Simulation summary

At the DFT-PBEsol level, RbBe2F5 (C2) (+4.5% shear strain between [010] and [100]) shows a computed E_gap of 7.23 eV. According to hybrid DFT (HSE06), orthorhombic CaYSn2 (Amm2) has a computed E_gap of 0.00 eV. According to rVV10, trigonal PbCdSe2 (P3m1) has a computed E_gap of 0.77 eV. According to HSE12s, tetragonal Ge3Si5 (P-4m2) has a computed E_gap of 1.01 eV.